First-principles data

Ba2Ta5O9 (space group No. 123); linear response in PBEsol; electron-phonon coupling λ: 0.18